Computed values

HP-bismuth oxide in P31c, trigonal by DFT-r2SCAN -> NN Bi–O separation 2.12 Å
orthorhombic CoBaOS in Cmcm, orthorhombic by DFT-r2SCAN -> NN Co–O separation 1.93 Å, NN Co–S separation 2.31 Å, NN Ba–O separation 2.89 Å
monoclinic PdCaF5 in C2/c, monoclinic by DFT-r2SCAN -> NN Pd–F separation 1.93 Å, NN Ca–F separation 2.20 Å
monoclinic InMg2CuSe4 in Cm, monoclinic by r²SCAN+rVV10 -> NN Cu–Se separation 2.43 Å, NN Mg–Se separation 2.51 Å, NN In–Se separation 2.57 Å
Cu2HgGeTe2S2 in Fmm2 by DFT-r2SCAN -> NN Ge–S separation 2.29 Å, NN Cu–S separation 2.33 Å, NN Cu–Te separation 2.57 Å, NN Hg–S separation 2.71 Å
MgHgSe2 in Cm by r²SCAN+rVV10 -> NN Mg–Se separation 2.56 Å, NN Hg–Se separation 2.66 Å
FeMgSiO4 olivine by r²SCAN+U -> NN Si–O separation 1.61 Å, NN Mg–O separation 2.06 Å, NN Fe–O separation 2.07 Å
1T-VS2 in P-3m1 by r²SCAN+rVV10 -> NN V–S separation 2.36 Å
tetragonal silver tetraiodomercurate by r²SCAN+rVV10 -> NN Ag–I separation 2.82 Å, NN Hg–I separation 2.82 Å
monoclinic Y4N2Te2S in C2/m, monoclinic by DFT-r2SCAN -> NN Y–N separation 2.14 Å, NN Y–S separation 2.85 Å, NN Y–Te separation 3.04 Å
GaAl2C in P63/mmc by DFT-r2SCAN -> NN Al–C separation 2.04 Å, NN Ga–Al separation 2.87 Å
cubic V2Sc2O7 in Fd-3m, cubic by r²SCAN+U -> NN V–O separation 1.91 Å, NN Sc–O separation 2.10 Å
cubic Fe4MnZnO8 in F-43m, cubic by r²SCAN+U -> NN Zn–O separation 1.98 Å, NN Mn–O separation 2.00 Å, NN Fe–O separation 2.03 Å
rhombohedral Sn2S3O12 in R-3, rhombohedral by r²SCAN+rVV10 -> NN S–O separation 1.44 Å, NN Sn–O separation 2.03 Å
monoclinic CuBF5 in C2/c, monoclinic by DFT-r2SCAN -> NN B–F separation 1.39 Å, NN Cu–F separation 1.84 Å
Sr2Fe3O3S2 in Pbam by DFT-r2SCAN -> NN Fe–O separation 1.97 Å, NN Sr–O separation 2.61 Å, NN Fe–S separation 2.63 Å
monoclinic LaAsP4 in P21/m, monoclinic by DFT-r2SCAN -> dNN(P–P) 2.16 Å, NN As–P separation 2.33 Å, NN La–P separation 3.09 Å
rhombohedral Sr6YRhB6O18 in R-3, rhombohedral by DFT-r2SCAN -> NN B–O separation 1.36 Å, NN Rh–O separation 2.06 Å, NN Y–O separation 2.27 Å, NN Sr–O separation 2.55 Å
rhombohedral Bi3LuO6 in R-3, rhombohedral by DFT-r2SCAN -> NN Bi–O separation 2.12 Å, NN Lu–O separation 2.22 Å
CrSiSe3 in R-3 by r²SCAN+rVV10 -> dNN(Si–Si) 2.23 Å, NN Si–Se separation 2.29 Å, NN Cr–Se separation 2.58 Å
cubic Cr4NiZnSe8 in F-43m, cubic by DFT-r2SCAN -> NN Ni–Se separation 2.40 Å, NN Zn–Se separation 2.44 Å, NN Cr–Se separation 2.53 Å
monoclinic CH8BeF4LiNO in P21/c, monoclinic by r²SCAN+rVV10 -> NN O–H separation 0.97 Å, NN N–H separation 1.03 Å, NN C–H separation 1.09 Å, NN Be–F separation 1.52 Å, NN Li–F separation 1.82 Å
tetragonal YTOS in I4/mmm, tetragonal by DFT-r2SCAN -> NN Ti–O separation 1.80 Å, NN Y–O separation 2.43 Å, NN Y–S separation 2.81 Å
monoclinic AgSnO5As in C2/c, monoclinic by DFT-r2SCAN -> NN As–O separation 1.69 Å, NN Sn–O separation 1.96 Å, NN Ag–O separation 2.29 Å